DFT results

According to r2SCAN meta-GGA, BaRh2In5 (#71) has a formation energy of -0.53 eV/atom.